First-principles data

With rev-vdW-DF2, we obtain for the band of the C-C stretch of CH3 bonded to C (mixed with the N-C stretch of CH3 bonded to N; 2 modes per cell) at the reacting site after the step O-H* + Hf(NEtMe)4 → O-Hf(NEtMe)3* + HNEtMe on alpha-cristobalite SiO2 (101) surface carrying 4.9 × 10¹⁴ single silanols/cm² (simulation cell of 1.6 nm²) (remark: such values missed their lab check in r2SCAN+rVV10; the product may have lower forms) a harmonic wavenumber (intensity-weighted mean) of 1003 cm-1.
With rev-vdW-DF2, we obtain for the band of the O-H stretch of hydrogen-bonded OH bonded to two Hf (the 3rd highest in wavenumber of 3 such; one mode per cell) at the reacting site after the step (O)2HfCl2* + H2O → (O)2HfCl(OH)* + HCl (earlier: HfCl4 binds at O-H and loses Cl as HCl, then the grafted group loses Cl as HCl to another O-H) on hydroxylated monoclinic HfO2(-111), with 2.3 terminal OH and 2.3 bridging OH per nm² (1.3 nm² cell) (remark: such values missed their lab check in r2SCAN+rVV10; the product may have lower forms) a harmonic wavenumber of 2949 cm-1.
With r2SCAN+rVV10, we obtain for the band of the antisymmetric N-H stretch of weakly hydrogen-bonded NH2 bonded to Si (one mode per cell) at the reacting site after the step N-H* + SiMe3(NMe2) → N-SiMe3* + HNMe2 on 2×1-reconstructed (100) face of silicon with each row consisting of identically oriented NH2–Si–Si–H dimers (simulation cell of 1.2 nm²) (remark: the product may have lower forms) a harmonic wavenumber of 3576 cm-1 and a harmonic wavenumber with D in place of H of 2634 cm-1.
Calculations on the band of the skeletal bend at C bonded to Mo and O (mixed with the skeletal bend at Mo bonded to five C and N; the lower in wavenumber of 2 such; one mode per cell) at the reacting site after the step Mo(CO)6 → Mo(CO)5* + CO on β-Si3N4(0001) covered with NH2 (6.0 nm⁻²) and NH (6.0 nm⁻²) (simulation cell of 1.5 nm²) with DFT-PBEsol (remark: such values missed their lab check in r2SCAN+rVV10; the product may have lower forms) yield a harmonic wavenumber of 476 cm-1.
Calculations on the N_O-N_O associate in alpha-Al2O3 [R-3c] (charge +2, C1 symmetry, local vibrational mode: the only one, mainly a stretch of N-N) with PBEsol at r2SCAN's lattice (remark: its lab check passed, but had no case like this) yield a harmonic wavenumber of 1346 cm-1.